Calculated properties

According to hybrid DFT (HSE06), Mg3Sr3SeTeS4 [C2, No. 5] has a mean bond length between the Mg site and its 6 nearest neighbours of 2.789 Å.
At the DFT-PBEsol level, MgTe2O5 [C2/c, No. 15] shows a mean bond length between the Mg site and its 6 nearest neighbours of 2.115 Å.
At the DFT-PBEsol level, Mg3Sn3Se2Te4 [C2/m] shows a mean bond length between the Mg site and its 6 nearest neighbours of 2.914 Å.